Computed values

With LDA, we obtain for the (101) face of dizirconium silicide (I4/mcm, No. 140) (4.1 Å film) a workfunction of 3.71 eV.
With LDA, we obtain for a neutral selenium vacancy defect in a sheet of GeSSe (under -1% of biaxial strain in its plane, 36-atom cell) (remark: doubtful) a workfunction of 5.40 eV.
With PBE, we obtain for the (11-20) face of B2AsSb (R3m, No. 160) (5.4 Å film) a workfunction of 5.16 eV.
With PBEsol, we obtain for the (11-20) face of tungsten phosphide (P-6m2, No. 187) (9.6 Å film) a workfunction of 4.79 eV.